Q: What does r2SCAN give for W on the Cu site at the (112)[1-10] symmetric tilt grain boundary in θ-CuAl2 (most stable site, one solute atom per 0.83 nm²)?
A: The minimum W-Al distance from the solute is 2.55 Å, the minimum W-Cu distance from the solute is 2.64 Å, the QTAIM charge of the W solute is -3.07 e and the tungsten solute atomic volume from Voronoi analysis is 14.6 Å³.

Q: What does r2SCAN give for W substituting for Sc at the coincidence interface of Al3Sc(111) with N-terminated WC-type TaN(0001) (most stable site, one solute atom per 0.87 nm², matched at 1:4 surface cells, rotated by 0°, TaN strained by -1.6% and -1.6%) (remark: an idealized interface, with no sites tried inside the TaN)?
A: The minimum W-Al distance from the solute is 2.77 Å, the QTAIM charge of the W solute is -2.69 e and the tungsten solute atomic volume from Voronoi analysis is 16.2 Å³.

Q: What does r2SCAN give for W substituting for Sc at the coincidence interface of Al3Sc(111) with Ti(0001) (most stable site, one solute atom per 0.87 nm², matched at 1:4 surface cells, rotated by 0°, Ti strained by -1.6% and -1.6%) (remark: an idealized interface, with no sites tried inside the Ti)?
A: The minimum W-Al distance from the solute is 2.72 Å, the minimum W-Ti distance from the solute is 3.01 Å, the magnetic moment of the W solute (Hirshfeld) is 0.00 μ_B and the tungsten solute atomic volume from Voronoi analysis is 16.3 Å³.